Simulation summary

Within r2SCAN meta-GGA, a neutral scandium monovacancy (V_Sc) (next to 12 Al, 1 Hf and 3 Sc) in trigonal Sc3HfAl8 [P3m1] (36-atom host supercell) is found to have a mean outward relaxation of the nearest neighbours around the defect of -0.002 Å and a maximum displacement of a host atom from its unrelaxed position of 0.129 Å.

tetragonal CsKH2Br4 [I422] was studied in HSE06 hybrid DFT, where its calculated bandgap equals 5.49 eV.